DFT results

With transition-state theory on r2SCAN+rVV10, we obtain for the reaction Si-N + HF → Si-F + H-N of one molecule with one Si-N bond in hydrogenated amorphous silicon carbonitride (SiCN:H) with 39% H (modelled as Si36N22C28H54) (at one 1.73 Å bond picked as typical, with the attacked Si bonded to 1 H and 3 N, and the leaving N to 3 Si at angles of 100° and 131° to the bond) (remark: not checked against measurements; the glass is a bond-switching model; the attacked bond doesn't fully break; a higher saddle may lie on the way; no tunnelling or back reaction) a log10 of the prefactor in s⁻¹ (including the zero-point term, 900 °C) of 12.4. Calculations on the reaction Si-O + H2S → Si-SH + H-O of one molecule with one Si-O bond in amorphous SiO2 (at one 1.64 Å bond picked for a low transition state, with the attacked Si bonded to 4 O, and the leaving O to 2 Si at an angle of 128° to the bond) with transition-state theory on r2SCAN+rVV10 (remark: not checked against measurements; a learned potential made the glass; no tunnelling or back reaction) yield a log10 of the prefactor in s⁻¹ (including the zero-point term, 25 °C) of 13.6, a log10 of the rate constant in s⁻¹ (once the molecule is beside the bond, 400 °C) of 2.3, a log10 of the rate per bond in s⁻¹ (in equilibrium with the gas at 1 bar, 400 °C) of -2.6, a log10 of the prefactor in s⁻¹ (including the zero-point term, 400 °C) of 12.9, a log10 of the rate constant in s⁻¹ (once the molecule is beside the bond, 900 °C) of 6.6 and a log10 of the rate per bond in s⁻¹ (in equilibrium with the gas at 1 bar, 900 °C) of 0.9. With transition-state theory on r2SCAN+rVV10, we obtain for the reaction Si-CH3 + NH3 → Si-NH2 + CH4 of one molecule with one Si-CH3 bond in amorphous organosilicate dielectric (SiCOH) averaging 0.33 methyl groups per silicon atom (simulated as Si₃₀C₁₀O₅₅H₃₀) (one representative site, d(Si–C) = 1.83 Å, attacked Si bound to 3 O + 1 C, leaving C to 3 H + 1 Si, ∠Si–C–X = 110°, 111°, 111°) (remark: not checked against measurements; the glass is a bond-switching model; no tunnelling or back reaction) a log10 of the prefactor in s⁻¹ (including the zero-point term, 25 °C) of 12.7, a log10 of the rate constant in s⁻¹ (once the molecule is beside the bond, 400 °C) of -7.0, a log10 of the rate per bond in s⁻¹ (in equilibrium with the gas at 1 bar, 400 °C) of -10.0, a log10 of the prefactor in s⁻¹ (including the zero-point term, 400 °C) of 11.5, a log10 of the rate constant in s⁻¹ (once the molecule is beside the bond, 900 °C) of 0.5 and a log10 of the rate per bond in s⁻¹ (in equilibrium with the gas at 1 bar, 900 °C) of -3.3. Calculations on the reaction Si-O + H2 → Si-H + H-O of one molecule with one Si-O bond in BPSG oxide with atomic ratios B/Si = 3/14 and P/Si = 2/14 (simulation cell Si₂₈B₆P₄O₇₅) (single typical site: bond length 1.62 Å, Si under attack with 4 O neighbors, departing O with 2 Si neighbors and a bond angle of 136°) with transition-state theory on r2SCAN+rVV10 (remark: not checked against measurements; the glass is a bond-switching model; no tunnelling or back reaction) yield a log10 of the prefactor in s⁻¹ (including the zero-point term, 900 °C) of 11.4. Calculations on the reaction Si-CH3 + HCl → Si-Cl + CH4 of one molecule with one Si-CH3 bond in porous OSG (SiCOH) with CH3/Si = 2/3 (Si₂₇C₁₈O₄₅H₅₄ cell) (one representative site, d(Si–C) = 1.84 Å, attacked Si bound to 3 O + 1 C, leaving C to 3 H + 1 Si, ∠Si–C–X = 111°, 111°, 112°) with transition-state theory on r2SCAN+rVV10 (remark: not checked against measurements; the glass is a bond-switching model; no tunnelling or back reaction) yield a log10 of the prefactor in s⁻¹ (including the zero-point term, 25 °C) of 12.3, a log10 of the rate constant in s⁻¹ (once the molecule is beside the bond, 400 °C) of -2.6, a log10 of the rate per bond in s⁻¹ (in equilibrium with the gas at 1 bar, 400 °C) of -7.3, a log10 of the prefactor in s⁻¹ (including the zero-point term, 400 °C) of 12.3, a log10 of the rate constant in s⁻¹ (once the molecule is beside the bond, 900 °C) of 3.7 and a log10 of the rate per bond in s⁻¹ (in equilibrium with the gas at 1 bar, 900 °C) of -1.7. With transition-state theory on r2SCAN+rVV10, we obtain for the reaction Si-O + HCl → Si-Cl + H-O of one molecule with one Si-O bond in organosilicate glass (SiCOH) with 25% of its bridges as Si-CH₂-Si (Si₃₂C₁₆O₄₈H₃₂ model) (single site chosen for low product energy, bond length: 1.63 Å, attacked Si coordination: 3 O + 1 C, leaving O coordination: 2 Si, bond angle at that O: 148°) (remark: not checked against measurements; the glass is a bond-switching model; rough, as the saddle's unstable mode wasn't resolved; no tunnelling or back reaction) a log10 of the prefactor in s⁻¹ (including the zero-point term, 900 °C) of 11.6. Calculations on the reaction Si-O + H2 → Si-H + H-O of one molecule with one Si-O bond in phosphosilicate glass (PSG) with P:Si = 1:8 (Si₃₂P₄O₇₄ model) (single reaction site picked for a low TS: breaking bond 1.63 Å, first shell of attacked Si 4 O, first shell of leaving O 2 Si, angle at leaving atom 127°) with transition-state theory on r2SCAN+rVV10 (remark: not checked against measurements; the glass is a bond-switching model; no tunnelling or back reaction) yield a log10 of the prefactor in s⁻¹ (including the zero-point term, 900 °C) of 9.6. Calculations on the reaction Si-H + H2S → Si-SH + H2 of one molecule with one Si-H bond in hydrogenated amorphous silicon nitride (a-SiN:H, 20 at.% H, Si₄₄N₆₂H₂₆ supercell) (single site chosen for low TS energy, bond length: 1.47 Å, attacked Si coordination: 1 H + 3 N, leaving H coordination: 1 Si) with transition-state theory on r2SCAN+rVV10 (remark: not checked against measurements; the glass is a bond-switching model; other bonds change too; no tunnelling or back reaction) yield a log10 of the prefactor in s⁻¹ (including the zero-point term, 900 °C) of 12.0. With transition-state theory on r2SCAN+rVV10, we obtain for the reaction B-N + H2 → B-H + H-N of one molecule with one B-N bond in a-SiBCN containing 8 at.% H (Si₂₈B₂₄N₅₄C₈H₁₀ cell) (attack on B bonded to 2 N and 1 C at one representative 1.46 Å bond, displacing N bonded to 2 B and 1 Si at 113° and 137° to the breaking bond) (remark: not checked against measurements; the glass is a bond-switching model; other bonds change too; no tunnelling or back reaction) a log10 of the prefactor in s⁻¹ (including the zero-point term, 25 °C) of 8.8, a log10 of the prefactor in s⁻¹ (including the zero-point term, 400 °C) of 9.2 and a log10 of the prefactor in s⁻¹ (including the zero-point term, 900 °C) of 9.2. Calculations on the reaction Si-Si + NH3 → Si-NH2 + H-Si of one molecule with one Si-Si bond in hydrogenated amorphous silicon carbide (SiC:H) with 42% H (modelled as Si40C44H60) (at one 2.47 Å bond picked for a low transition state, with the attacked Si bonded to 3 C and 1 Si, and the leaving Si to 3 C and 1 Si at angles of 101°, 110° and 119° to the bond) with transition-state theory on r2SCAN+rVV10 (remark: not checked against measurements; the glass is a bond-switching model; no tunnelling or back reaction) yield a log10 of the prefactor in s⁻¹ (including the zero-point term, 25 °C) of 14.4, a log10 of the rate constant in s⁻¹ (once the molecule is beside the bond, 400 °C) of 7.6, a log10 of the rate per bond in s⁻¹ (in equilibrium with the gas at 1 bar, 400 °C) of -7.1, a log10 of the prefactor in s⁻¹ (including the zero-point term, 400 °C) of 13.6, a log10 of the rate constant in s⁻¹ (once the molecule is beside the bond, 900 °C) of 9.9 and a log10 of the rate per bond in s⁻¹ (in equilibrium with the gas at 1 bar, 900 °C) of -1.9.